When Y7Co2Se2 [Imm2] is calculated with DFT (r2SCAN), the field gradient Vzz (Co) is 5.93 ×10²¹ V/m², the field gradient's asymmetry (Co) is 0.15, the quadrupole coupling size (Co) is 60.2 MHz and the highest NQR line (Co) is 12.9 MHz.